Computed values

A bromine-for-oxygen substitution in c-In<sub>2</sub>O<sub>3</sub> (charge +2, spin 1/2, about C1 symmetry, nucleus: In with 5 O at 2.06 to 2.22 Å and 1 Br at 2.97 Å, 5.12 Å from the atom with the most spin) was studied in HSE06, where its NQCC of ¹¹⁵In equals 153 MHz, its electric field gradient asymmetry parameter equals 0.86, its local spin population from Voronoi analysis equals 0.005 electrons, its net s-electron spin within the atom's projector augmented-wave sphere equals -0.002 electrons, its p-orbital spin population in the atom's PAW sphere equals -0.001 electrons and its integrated d spin density inside the atomic PAW sphere equals 0.002 electrons.